Simulation summary

Compound, Space group, Case, Functional, Remark, Result
ZnAl (100), P4/nmm, slab thickness = 12.7 Å, optB88-vdW, -, work function 4.25 eV
InBi, P-6m2, "Ge(In) defect, site fraction 1/18", SCAN+rVV10, doubtful: it includes the strain energy of another functional's geometry, substitution energy E_sub 0.23 eV
RhPd4Zn5, P4/mmm, "(101) surface, 8.9 Å film", HSE06, -, calculated VBM–CBM gap 0.00 eV
Mg2Er, P63/mmc, -, HSEsol, -, calculated VBM–CBM gap 0.00 eV
Ti4VGe3, C2/c, "Mo substituting for V, 1 in 4", r2SCAN+rVV10, -, density of states within about 0.4 eV of the Fermi energy 0.750 states/eV per atom
Mg2Ga (10-10), R32, slab thickness = 9.2 Å, AM05, -, density of states within about 0.2 eV of the Fermi energy 0.384 states/eV per atom
Rh2Al3 (10-10), P-3m1, slab thickness = 10.8 Å, SevenNet-0 (machine-learned potential), -, specific surface energy 2.01 J/m^2
Ru3Ge, P63/mmc, -, HSE06, "doubtful: the average over energy may be far from the value at the Fermi level itself, and can even change the other way", density of states within about 0.4 eV of the Fermi energy 0.961 states/eV per atom
Ga5AlP6, Pmm2, "Se(P) defect (site 1 of 4), site fraction 1/12", SevenNet-0 (machine-learned potential), -, substitution energy E_sub -0.34 eV
PH4Br, P4/nmm, "nanosheet, 1-layer", HSE06+D3, doubtful: two programs disagree under rVV10, hole effective mass (harmonic mean over directions) 1.579 m_0
NaLa2FeO6, R-3, -, r2SCANh, -, calculated maximum bandgap in the neighbourhood of the Fermi energy 2.460 eV; calculated HOMO-LUMO gap 2.460 eV; maximum spin magnetic moment on a single atom 2.663 Bohr magnetons
Y5Mo2S12, C2/m, -, MVS, "doubtful: a missing or small moment may come from starting with too little spin, or none", density of states within about 0.4 eV of the Fermi energy 0.326 states/eV per atom
IrRh2NiAl4, R-3m, "neutral Ni(Ir) defect, 32-atom host supercell", vdW-DF-cx, -, density of states within about 0.4 eV of the Fermi energy 0.489 states/eV per atom
VFe4Au, F-43m, "Nb(V) defect, site fraction 1/4", LDA, doubtful, density of states within about 0.4 eV of the Fermi energy 0.824 states/eV per atom; spin polarisation in the vicinity of the Fermi level -10.21 %; total spin magnetic moment of the cell 23.39 Bohr magnetons; maximum spin magnetic moment on a single atom 1.684 Bohr magnetons
GeSSe, P21/c, -, LC-ωPBE, -, calculated VBM–CBM gap 7.29 eV
Ba3Ag3AlCd2Ge6, F222, -, r2SCAN, -, density of states within about 0.4 eV of the Fermi energy 0.252 states/eV per atom; ΔE_mix vs. I-4m2 BaAgAlGe2 and I-4m2 BaAgCdGe2 -8.641 meV per atom
NiCuAl2 (11-20), R3m, slab thickness = 8.2 Å, SOGGA, -, density of states within about 0.2 eV of the Fermi energy 0.569 states/eV per atom
Mo2Rh5Co, Amm2, -, optPBE-vdW, -, density of states within about 0.4 eV of the Fermi energy 0.857 states/eV per atom; spin polarisation in the vicinity of the Fermi level 0.11 %; maximum spin magnetic moment on a single atom 0.882 Bohr magnetons
InGaTe3 (100), C2, slab thickness = 19.1 Å, WC, doubtful: the cell's symmetry or starting geometry may have kept it from a lower structure, electron affinity χ 4.53 eV
Ni5Al2Ge, C2/m, "Si(Ge) defect, site fraction 1/4", r2SCAN+rVV10, doubtful: it includes the strain energy of another functional's geometry, substitution energy E_sub -0.58 eV
LaCu4AsP2, P4/nmm, "neutral V(As) defect, relative to the pure elements, supercell of 32 atoms", WC, doubtful: it includes the strain energy of another functional's geometry, ΔEf 2.10 eV
Ir6Zn3AlGa2, Cmmm, -, PBEsol, -, density of states within about 0.4 eV of the Fermi energy 0.288 states/eV per atom; G_VRH 110.5 GPa; E_VRH 288.0 GPa; highest zone-center phonon frequency of the computed cell 331.9 cm⁻¹; ΔE_mix vs. P4/mmm Ir2ZnAl and P4/mmm Ir2ZnGa 0.031 meV per atom; ν_VRH 0.303
Ti4MoSi3, Cmmm, "neutral V(Ti) defect, relative to the pure elements, supercell of 32 atoms", PBEsol, -, ΔEf 1.70 eV
ordered In0.2Ga0.8Sb, Imm2, -, r2SCAN+D4, doubtful, optical constant n at 589 nm 4.105; k at 589 nm 1.634
Mg4CeNdSi4, I4/mmm, -, PBEsol, -, cell volume per atom 20.3 Å³ per atom
D022 HfGa3, I4/mmm, "In(Ga) defect (site 2 of 2), site fraction 1/27", HSE06, -, substitution energy E_sub 0.48 eV
Sc5SnTe5 (100), C2/m, slab thickness = 6.1 Å, SOGGA, -, work function 3.97 eV
ScPS4, -, "Pb substituting for Sc in a sheet, 1 in 6", LDA, doubtful: it includes the strain energy of another functional's geometry, substitution energy E_sub 5.12 eV
CuC3NH4I, P-1, "nanosheet, 1-layer", HSE06+D3, -, calculated VBM–CBM gap 1.96 eV
Pb2Ti3O8, C2/m, -, MACE-MPA-0 (machine-learned potential), -, G_VRH 36.68 GPa; E_VRH 97.74 GPa; ν_VRH 0.332; longitudinal acoustic velocity (polycrystalline average) 4.850 km s⁻¹; polycrystalline transverse sound velocity 2.431 km s⁻¹; ΘD (elastic) 335.9 K
γ-PdCl2, P21/c, "nanosheet, 1-layer", rVV10, -, cleavage energy 0.32 J/m^2
RuAl2, Fddd, "Os substituting for Ru, 1 in 8", SevenNet-l3i5 (machine-learned potential), -, substitution energy E_sub 0.30 eV